DFT results

GaAs, $\mathrm{V_{Ga}}$-$\mathrm{Zn_{Ga}}$ complex; r2SCAN meta-GGA (remark: Zn_Ga–v_Ga can rearrange into a lower defect); (2-/3-) CTL above the VBM 0.52 eV; (3-/4-) CTL above the VBM 1.00 eV
MgInAlTe4 (I-4), Dy-on-In substitution, growth conditions most conducive to defect formation; r²SCAN+rVV10 with HSE06 band edges; midgap formation energy 1.28 eV
GeV$_{4}$Se$_{8}$ (I$\bar{4}$m2, tetragonal), neutral $\mathrm{v_{Se}}$ defect, Se-rich chemical potentials, position 8i, (x, y, z) = (0.27, 0, 0.13); r2SCAN meta-GGA; energy of formation with atoms fixed at their unrelaxed positions 2.54 eV; change in net magnetisation -0.3 Bohr magnetons
Hf3BN2 (Immm), (001) surface, ending in HfN over HfB; r2SCAN meta-GGA; work function 2.62 eV
CaAgPO$_{4}$ (Cmcm, orthorhombic), (001)-oriented surface, terminated by half a layer of Ca, with O beneath; r2SCAN meta-GGA; vertical relaxation of surface calcium (negative towards the centre of the slab) -0.34 Å
Al2BiAs (I-42d), (001) surface, ending in half a plane of Al over BiAs, from the bulk band edges; HSE06 hybrid DFT; ionization energy 5.34 eV
BaGa(BO$_{3}$)F$_{2}$ (P6$_{3}$/m, hexagonal), $\mathrm{O_{F}}$ defect, Δμ at the growth limit of lowest defect ΔH$_{f}$; r²SCAN with HSE06 band edges; midgap formation energy 0.86 eV
Sr$_{2}$ZnPdO$_{5}$ (Cmc2$_{1}$, orthorhombic), $\mathrm{Co_{Zn}}$ defect; r²SCAN with HSE06 band edges (remark: further charges may be stable); unpaired-spin count for q = +1 4; unpaired-spin count for q = 0 3
Cu4Zr7S16 (R3m), Sm-on-Cu substitution, 3a site, fractional coordinates 0, 0, 0.29, growth limit where the defect forms most readily; r²SCAN with HSE06 band edges (remark: further charges may be stable); midgap formation energy -0.73 eV
Ag$_{2}$InAlSe$_{4}$ (I$\bar{4}$, tetragonal), $\mathrm{Mg_{Al}}$ defect; r²SCAN+rVV10 with HSE06 band edges; acceptor ionization energy (0/-) 0.11 eV; (0/-) CTL below the CBM 1.49 eV
ordered Hf$_{0.5}$Zr$_{0.5}$O$_{2}$ (Pc, monoclinic), $\mathrm{Y_{Zr}}$-$\mathrm{La_{Zr}}$ complex, ordered alloy structure; r2SCAN meta-GGA (remark: the host may rearrange around La_Zr–Y_Zr(+2); the host may rearrange around La_Zr(+2)); pairing energy (energy cost of separating the pair) for ($\mathrm{La_{Zr}}$-$\mathrm{Y_{Zr}}$)$^{••}$ formed from $\mathrm{La_{Zr}}^{••}$ + $\mathrm{Y_{Zr}}^{×}$ 0.31 eV
Ca$_{2}$LaNbO$_{6}$ (Pc, monoclinic), $\mathrm{F_{O}}$ defect, position 2a, x/a = 0.97, y/b = 0.47, z/c = 0.81; HSE06 hybrid DFT (remark: further charges may be stable); (+/0) CTL above the VBM 4.43 eV; donor ionization energy (+/0) 0.67 eV
ZnInF3 (Cmcm); r²SCAN+rVV10; monolayer ionization energy 4.57 eV; depth of the monolayer conduction band minimum below the vacuum level 4.03 eV; monolayer thickness t (top to bottom atomic plane) 5.02 Å; layer-to-layer distance in the crystal 6.02 Å; d$_{min}$ (interlayer, atom to atom) 3.17 Å
Gd3NbO7 (C2221), neutral Nb vacancy, Nb-rich; r2SCAN meta-GGA; energy of formation with atoms fixed at their unrelaxed positions 18.71 eV; change in net magnetisation 3 Bohr magnetons
ZrMnIr (Imma, orthorhombic), (101)-oriented surface, Zr-terminated, with Mn beneath and, on the other side, MnIr$_{2}$-terminated, with Zr beneath; r2SCAN meta-GGA; averaged surface energy E$_{surf}$ 2.21 J m-2; half the trace of the mean surface stress tensor (tensile positive) 0.2 N/m
alpha-Al2O3 (R-3c), Al vacancy; PBE0 (remark: v_Al(+3) can rearrange into a lower defect; the host may rearrange around v_Al(+3); v_Al(+2) can rearrange into a lower defect; the host may rearrange around v_Al(+2); v_Al can rearrange into a lower defect); (3+/2+) CTL above the VBM 0.39 eV
Ga$_{2}$GeTe (I$\bar{4}$2d, tetragonal), (101)-oriented surface, terminated by half a layer of Ga, with Te beneath; r²SCAN+rVV10; energy separation of unfilled surface states below the conduction-band bottom 0.16 eV; direction-averaged surface stress (tensile positive) 1.9 N/m
Cd$_{3}$Se$_{2}$S (Cc, monoclinic), $\mathrm{V_{Cd}}$ defect, position 4a, x/a = 0.02, y/b = 0.42, z/c = 0.01; r²SCAN+rVV10 with HSE06 band edges; (-/2-) CTL above the VBM 1.04 eV; (-/2-) CTL below the CBM 0.65 eV
TiS3 (P21/m), P on S's site, site 2e at 0.03 0.25 0.82; r²SCAN+rVV10 with HSE06 band edges; unpaired-spin count for q = +3 0.00; unpaired-spin count for q = +1 0.00; unpaired-spin count for q = 0 1; unpaired-spin count for q = -1 0.00
Ta$_{2}$V$_{0.25}$Ni$_{0.75}$O$_{6}$ (P4$_{2}$/mnm, tetragonal), randomly substituted solid solution; r²SCAN+U; average magnitude of the local Ni spin moment (atomic spheres) 1.71 Bohr magnetons; average magnitude of the local V spin moment (atomic spheres) 2.13 Bohr magnetons
SrCu2GeS4 (P3221), (10-10) surface, ending in S over Ge, from the bulk band edges; r2SCAN meta-GGA; EA 3.40 eV
Cu$_{2}$HgSiSe$_{3}$S (Cm, monoclinic), $\mathrm{Se_{S}}$ defect, Δμ at the growth limit of lowest defect ΔH$_{f}$; r²SCAN with HSE06 band edges (remark: Its formation energy is below zero at every Fermi level, so either the crystal takes up this defect in bulk, or a competing phase that would limit it isn't listed); defect formation energy ΔH$_{D}$,q (q = 0, E$_{F}$ = E$_{V}$) -0.11 eV
CoMn$_{4}$O$_{8}$ (C2/m, monoclinic); r2SCAN meta-GGA; magnetization M 0.23 μ_B/atom
Ag$_{2}$HgI$_{4}$ (I$\bar{4}$, tetragonal), (110)-oriented surface, terminated by half a layer of AgI$_{2}$, with I beneath; r²SCAN+rVV10; surface energy γ 0.25 J m-2